Calculated properties

Q: What does r2SCAN give for SnGePbSi₅ [Cm]?
A: The formation energy is 0.20 eV/atom.